Calculated properties

crystal & case & functional & remark & result \\
\hline
Mo in place of one Si atom 0.6 Å below the Si-terminated hexagonal MoSi2(10-11) surface & - & r2SCAN+rVV10 on rescaled rev-vdW-DF2 geometries & the same calculation in rev-vdW-DF2 missed its lab check on pure metals & substitutional formation energy E_form (Mo supplied by solid molybdenum, Si removed to solid silicon) 1.69 eV; segregation energy E_seg with respect to the same type of site at a depth of 4.5 Å (negative if this site is favoured) -0.75 eV \\
C in place of one Co atom 4.1 Å below the Al/Co-terminated CoAl(110) surface & C relaxes off the site & r2SCAN+rVV10 on rescaled rev-vdW-DF2 geometries & the same calculation in rev-vdW-DF2 missed its lab check on pure metals; the slab may have a lower magnetic state & substitution energy with C referenced to gas-phase CH4 minus 2 H2 and Co to ferromagnetic bulk Co 5.77 eV \\